{"formula": "hexagonal Fe3SSe2", "sg": "P63/mmc", "xc": "PBEsol", "remark": "doubtful: it includes the strain energy of another functional's geometry", "formation energy [eV/atom]": -0.11}
{"formula": "rhombohedral Cs2ClI", "sg": "R-3m", "xc": "MACE-MPA-0 (machine-learned potential)", "formation energy [eV/atom]": -1.86}
{"formula": "tetragonal Pb2TiRuO6", "sg": "I4/m", "xc": "PBEsol", "formation energy [eV/atom]": -1.74}
{"formula": "Cd3Zn2S3Se2", "sg": "R3m", "xc": "SevenNet-l3i5 (machine-learned potential)", "formation energy [eV/atom]": -0.68}